{"formula": "ScGaN2", "sg": "R-3m, No. 166", "case": "O-for-N substitution, 1 out of 14", "xc": "DFT-PBE", "cell length a [Å]": 3.132, "c-axis lattice parameter [Å]": 15.07, "average distance from the dopant site to its 6 nearest neighbors [Å]": 2.273, "atomic volume change ΔΩ/Ω_0 [%]": 0.174}
{"formula": "B6PN5", "sg": "P31m, No. 157", "case": "C-for-P substitution, with 16.7% carbon", "xc": "DFT-PBEsol", "cell length a [Å]": 4.582, "c-axis lattice parameter [Å]": 4.386, "average distance from the dopant site to its 4 nearest neighbors [Å]": 1.618, "atomic volume change ΔΩ/Ω_0 [%]": -1.944}
{"formula": "4H-carborundum", "case": "B-for-C substitution (site 1 of 2), 1 out of 16", "xc": "DFT-PBE", "cell length a [Å]": 3.101, "c-axis lattice parameter [Å]": 10.21, "average distance from the dopant site to its 4 nearest neighbors [Å]": 1.955, "atomic volume change ΔΩ/Ω_0 [%]": 1.389}
{"formula": "Sn5S7Se3", "sg": "Cm", "xc": "PBE+D3(BJ)", "cell length a [Å]": 13.42, "b [Å]": 3.722, "c-axis lattice parameter [Å]": 14.14, "theoretical density [g/cm3]": 4.972, "mean nearest-neighbour (NN) spacing [Å]": 2.608, "conventional unit-cell parameter β [degrees]": 94.08}
{"formula": "hexagonal GaTe", "sg": "P63/mmc", "lab value": "a = 4.06, c = 16.96 Å (GaS type); GaTe (monoclinic, C2/m): density = 5.44 g/cm³", "xc": "PBE+D3(BJ)", "cell length a [Å]": 4.084, "c-axis lattice parameter [Å]": 16.64, "theoretical density [g/cm3]": 5.454, "mean nearest-neighbour (NN) spacing [Å]": 2.563, "mean interlayer d-spacing [Å]": 8.320}
{"formula": "perovskite barium metastannate", "case": "Zr-for-Sn substitution, 1 out of 8", "xc": "DFT-PBE", "cell length a [Å]": 4.184, "average distance from the dopant site to its 6 nearest neighbors [Å]": 2.103, "atomic volume change ΔΩ/Ω_0 [%]": 0.402}
{"formula": "δ-tungsten mononitride", "sg": "P-6m2, No. 187", "case": "O-for-N substitution, 5.56% O doping, +0.8% biaxial strain in the (0001) plane", "xc": "DFT-PBEsol", "cell length a [Å]": 2.866, "c-axis lattice parameter [Å]": 2.897, "average distance from the dopant site to its 6 nearest neighbors [Å]": 2.313, "atomic volume change ΔΩ/Ω_0 [%]": 1.025}
{"formula": "A15 Zr3Sn", "sg": "Pm-3n", "case": "Sb substituting for Sn, 1 in 8", "xc": "DFT-r2SCAN", "cell length a [Å]": 5.633, "average distance from the dopant site to its 12 nearest neighbors [Å]": 3.131, "atomic volume change ΔΩ/Ω_0 [%]": -0.108}
{"formula": "Fe7Co4Ni3", "sg": "P4/mmm, No. 123", "case": "Zn-for-Fe substitution (site 3 of 4), with 14.3% zinc", "xc": "DFT-PBEsol", "cell length a [Å]": 2.842, "c-axis lattice parameter [Å]": 19.21, "average distance from the dopant site to its 14 nearest neighbors [Å]": 2.629, "atomic volume change ΔΩ/Ω_0 [%]": 0.790}
{"formula": "GaAl2As3", "sg": "P3m1", "xc": "DFT-r2SCAN", "cell length a [Å]": 4.012, "c-axis lattice parameter [Å]": 9.823}
{"formula": "Bi2GaAlO6", "sg": "R3, No. 146", "case": "Sn-for-Bi substitution (site 1 of 2), 1 out of 8", "xc": "DFT (LDA)", "cell length a [Å]": 5.378, "c-axis lattice parameter [Å]": 13.28, "average distance from the dopant site to its 6 nearest neighbors [Å]": 2.280, "atomic volume change ΔΩ/Ω_0 [%]": -0.455}
{"formula": "In2PSb", "sg": "R3m, No. 160", "case": "Pb-for-In substitution (next to 3 P and 1 Sb), 1 out of 14", "xc": "DFT-PBE", "cell length a [Å]": 4.481, "c-axis lattice parameter [Å]": 21.92, "average distance from the dopant site to its 4 nearest neighbors [Å]": 2.893, "atomic volume change ΔΩ/Ω_0 [%]": 1.556}